- Si2H5Cl3 [No. 8]: r2SCAN+D4 E_f -0.6 eV atom⁻¹
- CoNiSn [No. 194]: r2SCAN E_f 0.0 eV atom⁻¹
- Hf3MnIr2 [No. 65]: r2SCAN E_f -0.7 eV atom⁻¹
- Hf2Zr2Cu [No. 139], non-spin-polarized: PBE E_f -0.1 eV atom⁻¹
- Ti2PTe2 [No. 166]: r2SCAN+rVV10 E_f -1.0 eV atom⁻¹
- Mg3Ag [No. 225]: r2SCAN E_f -0.1 eV atom⁻¹
- Mg2NbB6 [No. 191], non-spin-polarized: r2SCAN E_f -0.4 eV atom⁻¹
- stannite Cu2ZnSiS4: HSE06 E_f -0.7 eV atom⁻¹
- HfSeS [P21/m]: r2SCAN+rVV10 E_f -1.7 eV atom⁻¹
- V4WGaC4 [P-6m2], no spin: r2SCAN E_f -0.5 eV atom⁻¹
- LaI3 [No. 70]: r2SCAN E_f -1.7 eV atom⁻¹ [measured: LaI3 (α): formation enthalpy -167.4 kcal/mol (298 K)]
- Ca2Co2Si [Immm]: r2SCAN E_f -0.2 eV atom⁻¹